Simulation summary

When gaseous Ga(N(CH3)2)(CH3)2 is calculated with ωB97X-D3(BJ), the dipole moment is 0.15 D.